Simulation summary

Q: What does DFT-r2SCAN give for Sr3(BO3)2 (R-3c)?
A: The bulk modulus is 79 GPa.